Ti2Ni intermetallic (I4/mmm, no. 139) by PBEsol -> formation enthalpy -0.3 eV atom⁻¹; vs experiment: Ti2Ni (Fd-3m): formation enthalpy = -80.4 kJ/mol (298 K)
MnRuAs4 (P2/m) by HSE06 (remark: doubtful: it includes the strain energy of another functional's geometry) -> formation enthalpy -0.3 eV atom⁻¹
ZrCu intermetallic (Cmmm, no. 65) by BEEF-vdW (remark: doubtful: it relaxed to a cell whose proportions differ from the given one's by over 8%) -> formation enthalpy -0.1 eV atom⁻¹
NaSrHgBi intermetallic (F-43m, no. 216) by HSE06 -> formation enthalpy -0.7 eV atom⁻¹
PtGe2 (Fm-3m) by RPA@r2SCAN -> formation enthalpy -0.2 eV atom⁻¹
ordered Zn0.5Cd0.5Se0.25Te0.75 (R3m, no. 160), 4/4 SL by LDA (remark: doubtful: it includes the strain energy of another functional's geometry) -> formation enthalpy -0.3 eV atom⁻¹
Fe4Ti2SiGe (P4/mmm), 3 + 3 superlattice by SCAN+rVV10 (remark: doubtful: it includes the strain energy of another functional's geometry) -> formation enthalpy -0.6 eV atom⁻¹
ordered ZnGa0.5Al0.5 (C2/m, no. 12) by r2SCAN+D4 (remark: doubtful: it includes the strain energy of another functional's geometry) -> formation enthalpy 0.1 eV atom⁻¹
scheelite-type CaWO4 by r²SCAN -> formation enthalpy -2.9 eV atom⁻¹; vs experiment: formation enthalpy = -1645.2 kJ/mol (scheelite, 298.15 K)
ordered CoAl0.5Ga0.5Ge (P2_1/c, no. 14), 2/2 SL by PBEsol -> formation enthalpy -0.3 eV atom⁻¹
Ti3Pt intermetallic (Pm-3m, no. 221) by RPA@r2SCAN -> formation enthalpy -0.5 eV atom⁻¹
NiAuSn4 intermetallic (P4/mmm, no. 123) by BEEF-vdW (remark: doubtful: it includes the strain energy of another functional's geometry) -> formation enthalpy -0.1 eV atom⁻¹
UAs2O6 (C2/m, no. 12) by MACE-MPA-0+D3(BJ) (machine-learned potential) -> formation enthalpy -2.2 eV atom⁻¹
palladium platinum selenide (PdPtSe4) (Pca2_1, no. 29), 2/2 SL by PBEsol -> formation enthalpy -0.3 eV atom⁻¹
Ba4AgAuO4F2 (C2/m, no. 12) by SevenNet-l3i5 (machine-learned potential) -> formation enthalpy -2.3 eV atom⁻¹
CdTiAlGa intermetallic (Pmmm, no. 47), 3/3 SL by MACE-MPA-0 (machine-learned potential) -> formation enthalpy -0.2 eV atom⁻¹